Simulation summary

HfIrAl₅ (P4/mmm) was studied in Ziman's formula (on r²SCAN's electron-phonon coupling, with PBEsol's spin-orbit correction), where its rise of the phonon-limited resistivity with temperature at 300 K equals 0.373 % per K.